{"compound": "Hf₃C₂N", "space_group": "No. 139", "method": "PET-MAD-S 1.6 (machine-learned potential)", "bulk modulus [GPa]": 223}
{"compound": "Sc₂ZnN₂F₂", "space_group": "No. 216", "method": "PBE", "bulk modulus [GPa]": 98}
{"compound": "ZnHgSeTe", "space_group": "No. 156", "method": "SevenNet-l3i5 (machine-learned potential)", "bulk modulus [GPa]": 40}
{"compound": "Ba2SrTi3O9", "space_group": "P3m1", "method": "MACE-MPA-0 (machine-learned potential)", "bulk modulus [GPa]": 112}
{"compound": "SnSi₅Ge₃C₃", "space_group": "No. 6", "method": "PET-MAD-S 1.6 (machine-learned potential)", "bulk modulus [GPa]": 105}
{"compound": "Al4AsP3", "space_group": "P-43m", "method": "PBEsol", "bulk modulus [GPa]": 83}
{"compound": "GaIn₅PSb₅", "space_group": "No. 8", "method": "SevenNet-l3i5 (machine-learned potential)", "bulk modulus [GPa]": 40}
{"compound": "PdNi₃Si₄ (palladium nickel silicide)", "space_group": "No. 6", "method": "PBE", "bulk modulus [GPa]": 162}
{"compound": "TaNb3", "space_group": "Fm-3m", "method": "PBEsol", "bulk modulus [GPa]": 188}
{"compound": "Nb₂Ta₂BC", "space_group": "No. 164", "method": "PET-OMAD-S (machine-learned potential)", "bulk modulus [GPa]": 197}
{"compound": "diamond cubic silicon", "method": "WC", "bulk modulus [GPa]": 93, "observed": "bulk modulus = 98 GPa (isothermal)"}
{"compound": "Mg4SnPbO8", "space_group": "F-43m", "method": "SevenNet-l3i5 (machine-learned potential)", "bulk modulus [GPa]": 121}
{"compound": "In5As2Sb3", "space_group": "R3m", "method": "PBEsol", "bulk modulus [GPa]": 47}
{"compound": "CsLiBr₂ (cesium lithium bromide)", "space_group": "No. 129", "method": "r2SCAN", "bulk modulus [GPa]": 16}
{"compound": "Zn₂Cd₂SeS₃", "space_group": "No. 42", "method": "PET-OMat-S+D3(BJ) (machine-learned potential)", "bulk modulus [GPa]": 64}
{"compound": "Ag₈O₃F", "space_group": "No. 164", "method": "SevenNet-l3i5 (machine-learned potential)", "bulk modulus [GPa]": 103}